compound & symmetry & case & functional & remark & result & lab value \\
\hline
tetragonal F1 K1 Nb4 O5 & P4/mmm & oxygen-site boron (4-fold site), B doping level: 20% & LAK & - & density of states within about 0.4 eV of the Fermi level 0.365 states/eV per atom & - \\
InGaN2 & P-4m2 & neutral In vacancy, under -0.5% of biaxial strain in the (001) plane (on the ordered crystal's own axes), 32-atom cell & DFT-PBEsol & - & mean outward shift of the defect site's first shell of neighbours 0.115 Å; largest shift of a host atom 0.140 Å & - \\
monoclinic Al3 Ga3 P4 Sb2 & Cm & - & DFT-PBEsol & - & formation energy -0.33 eV/atom & - \\
InGaPAs & R3m & O substituting for P (next to 1 Ga and 3 In), 1 in 8 & DFT (LDA) & doubtful: it includes the strain energy of another functional's geometry & substitution energy -1.66 eV & - \\
IrCu6Al & R-3m & Cd substituting for Al, 1 in 4 & SCAN & doubtful: it includes the strain energy of another functional's geometry & substitution energy 1.33 eV & - \\
monoclinic Bi2 Ni1 & C2/m & (001) facet, slab thickness = 21.8 Å & DFT-PBE & - & mean distance to the nearest neighbour 2.685 Å; distance between the film's outermost nuclei 19.70 Å; shortest distance between two atoms 2.576 Å & - \\
MgCdZn2O4 & Amm2 & - & HSE06@PBE & - & calculated smallest direct gap 2.294 eV & - \\
tetragonal C5 Hf4 Nb1 & I4/mmm & (110) facet, slab thickness = 4.6 Å & DFT-PBEsol & - & work function 3.21 eV & - \\
hexagonal Ag1 Cs6 Cu1 O2 & P$\bar{6}$m2 & - & DFT-r2SCAN & - & calculated band gap 1.70 eV & - \\
hexagonal titanium monoaluminide & P$\bar{6}$m2 & aluminum-site silicon, 1 in every 18 substituted & DFT-PBE & - & substitution energy -0.46 eV & - \\
YGa2 & P6/mmm & (11-20) surface, 8.5 Å film & DFT-PBEsol & - & density of states within about 0.2 eV of the Fermi level 0.786 states/eV per atom & - \\
trigonal Al1 As3 In2 & P3m1 & (11$\bar{2}$0) facet, slab thickness = 4.3 Å & revPBE & - & ionization energy 5.22 eV & - \\
cubic Ca3 Hf4 O12 Sn1 & Im$\bar{3}$ & - & DFT-PBE & - & mean electron effective mass 0.64 m_e & - \\
tetragonal tungsten silicide & - & (110) facet, slab thickness = 15.9 Å & DFT-PBE & - & work function 4.43 eV & WSi2 (I4/mmm): work function 4.7 eV (300 K) \\
rhombohedral Hf1 Li8 O6 & R$\bar{3}$ & - & DFT-PBEsol & - & lattice constant a 5.441 Å; lattice constant c 15.33 Å & - \\
ScLuAl2O6 & P-3m1 & - & DFT-HSE06 & - & calculated widest gap near the Fermi level 5.703 eV; calculated gap between filled and empty levels 5.703 eV & - \\